Computed values

Calculations on O2 on As-S-dimer-terminated GaAs(100) with (2×2) periodicity (intact molecule, surface coverage 0.78 nm^-2) with r²SCAN+rVV10 (remark: at best metastable, as a reacted form is lower in r2SCAN+rVV10; a bond of the surface opens) yield a shortest bond from adsorbate O to surface Ga of 1.85 Å, a shortest bond from adsorbate O to surface As of 1.78 Å and a largest change in O-O bond length on adsorption of 0.268 Å. With r²SCAN+rVV10, we obtain for HCOOH adsorbed on hydroxylated β-Ga2O3(010), with 5.8 terminal OH and 5.8 bridging OH per nm² (coverage 0.73 per nm², intact) (remark: partly dissociated, with a bond stretched by over 18%; at best metastable, as a reacted form is lower in r2SCAN+rVV10) a shortest bond from adsorbate O to surface Ga of 2.12 Å, a shortest hydrogen bond (O-H···O, from the adsorbate's H to the acceptor) of 1.27 Å, a largest change in O-H bond length on adsorption of 0.180 Å, a largest change in C-O bond length on adsorption of -0.082 Å and a largest change in C-H bond length on adsorption of 0.002 Å.